Calculated properties

PbSiAs2 (space group R3m) | DFT (LDA) (remark: without LO-TO splitting) | top zone-centre optical mode 448 cm-1